Calculated properties

dimerized Si(100)-(2×1) slab with one Si–NH₂ and one Si–H bond per dimer (all Si–NH₂ on the same side of the row), band of the rock of CH3 bonded to N (mixed with the rock of CH3 bonded to C; the lower in wavenumber of 2 such; 6 modes per cell) at the reacting site after the step N-H* + Hf(NEtMe)4 → N-Hf(NEtMe)3* + HNEtMe, 1.2 nm² surface cell | rev-vdW-DF2 (remark: not checked against measurements; the product may have lower forms) | IR intensity per cell with the field normal to the surface: 2.6 km/mol
β-Si₃N₄(0001) with no adsorbed species, band of the antisymmetric Si-N stretch of N bonded to three Si (mixed with the skeletal bend at Si bonded to three C and N; the higher in wavenumber of 2 such; one mode per cell) at the reacting site after the step SiMe3(NMe2) → SiMe3* + NMe2*, 1.5 nm² surface cell | rev-vdW-DF2 (remark: not checked against measurements; the product may have lower forms) | IR intensity per cell with the field normal to the surface: 12 km/mol
(101)-oriented alpha-cristobalite SiO₂ with 4.9 Q3 Si-OH surface sites per nm², band of the O-H stretch of hydrogen-bonded OH bonded to Si and Zr (one mode per cell) at the reacting site after the step O-SiMe3* + ZrCl4 → O-ZrCl3* + SiMe3Cl (earlier: SiMe3(NMe2) binds at O-H and loses NMe2 as HNMe2), 1.6 nm² surface cell | r2SCAN+rVV10 (remark: not checked against measurements; the product may have lower forms) | IR intensity per cell with the field normal to the surface: 0.0 km/mol
Ru(0001), with a quarter layer of O in hcp hollows (2×2), band of the antisymmetric C-H stretch of CH3 bonded to Al and Ru (one mode per cell) at the reacting site after the step AlMe3 → AlMe2* + Me*, 1.0 nm² surface cell | r2SCAN+rVV10 (remark: not checked against measurements; the product may have lower forms) | IR intensity per cell with the field normal to the surface: 0.0 km/mol